DFT results

Crystal	Theory	VBM of ZnSe relative to BaZnOS [eV]	CBM of ZnSe relative to BaZnOS [eV]
cubic ZnSe(100) on orthorhombic BaZnOS(010)	r2SCAN+rVV10 with HSE06 band edges	1.25	0.212